Computed values

## LaOF in F-43m
HSE06 results
computed least direct gap: 6.72 eV

## KIr2Ge2 in I4/mmm
r2SCAN results
volume: 19.7 Å³ per atom

## 2H epsilon-gallium selenide
r2SCAN+rVV10 results
net magnetic moment: 0.00 μB per atom

## AgBiI4 (silver bismuth tetraiodide) in Imma
r2SCAN with spin-orbit coupling results
spin splitting at the valence edge in r2SCAN: 0.000 meV
Rashba coefficient of the valence edge in r2SCAN: 0.00 eV Å
spin splitting at the conduction edge in r2SCAN: 0.000 meV
Rashba coefficient of the conduction edge in r2SCAN: 0.00 eV Å
valley splitting of the valence edge in r2SCAN: 0.000 meV

## Ga2PtMn5O12 in Immm
r2SCAN results
remark: the magnetic order is undecided
lead of parallel spins over the best other order: -2 meV per magnetic atom

## hexagonal sodium bismuthide in P6_3/mmc
HSE06 results
formation energy: -0.46 eV per atom
lab value: formation enthalpy -190.5 kJ/mol, or -0.4936 eV/atom

## BiMn2Na2As in P4mm
r2SCAN+rVV10 results
volume: 22.9 Å³ per atom

## KLaCuO5C in P4bm
r2SCAN results
formation energy: -2.13 eV per atom

## NaH2AsO4·H2O in P21/m
r2SCAN+rVV10 results
formation energy: -1.36 eV per atom

## Ti3PO2 in Cmcm
PBE results
volume: 11.8 Å³ per atom

## FeTeI7 in R3m
PBE results
formation energy: -0.13 eV per atom

## PtPdI4 in R32
HSE06+D3 results
volume: 34.4 Å³ per atom

## ZrCu2K2Te4 in P4_2/nnm
r2SCAN results
volume: 30.9 Å³ per atom

## NH4H2PS2 in Cmme
r2SCAN+D4 results
net magnetic moment: 0.00 μB per atom

## Co2Sr3Te2O12 in P1
r2SCAN+rVV10 results
volume: 12.4 Å³ per atom

## HfNaON in R3m
r2SCAN results
formation energy: -2.21 eV per atom